{"formula": "HfTiW4", "sg": "F-43m", "case": "(100) surface", "xc": "PBEsol", "surface energy per unit area [J/m²]": 3.38}
{"formula": "cubic intermetallic HoRh2", "sg": "#227", "case": "(311) slab", "xc": "RPBE", "DFT-RPBE adsorption energy E_ads of H [eV]": -0.71, "RPBE-calculated adsorption energy E_ads for CO [eV]": -2.349, "ΔE_H* − ΔE_CO* from RPBE [eV]": 1.64}
{"formula": "tetragonal ThTc2Si2 (thorium technetium silicide)", "sg": "#139", "case": "(001) slab", "xc": "RPBE", "DFT-RPBE adsorption energy E_ads of H [eV]": -0.23, "DFT-RPBE adsorption energy E_ads of S [eV]": -1.70, "hydrogen adsorption energy minus sulfur adsorption energy calculated with the RPBE functional [eV]": 1.47}
{"formula": "orthorhombic intermetallic IrCuAl2", "sg": "#67", "xc": "r2SCAN", "calculated density [g/cc]": 9.68, "energy relative to the most stable decomposition products [meV per atom]": -39, "cohesive energy [eV atom⁻¹]": 5.27, "density of states at the Fermi level [per eV per atom]": 0.08}